Simulation summary

## orthorhombic zinc tin nitride [Pna21]
mBJ results
calculated excess of the least direct gap over the band gap in mBJ: 0.00 eV

## InN [F-43m]
mBJ results
calculated excess of the least direct gap over the band gap in mBJ: 0.00 eV

## Cd2AsP3 [Pc]
mBJ results
calculated excess of the least direct gap over the band gap in mBJ: 0.29 eV

## Rb2Lu2TeS3 [R3m]
mBJ results
calculated excess of the least direct gap over the band gap in mBJ: 0.92 eV